DFT results

At the HSE06+D3(BJ) level, ordered In₂Se₂.₅S₀.₅ [Cm] (-1.2% uniaxial strain along [010]) shows a calculated band gap of 1.13 eV. According to DD-RSH-CAM, NaInGeO₄ [I4̄] has a calculated band gap of 6.63 eV. According to HSE, Al₂B₂P₃As [P3m1] has a calculated band gap of 0.68 eV. At the HSE level, AgGa₄AlSe₈ [P4̄2m] shows a calculated band gap of 1.47 eV.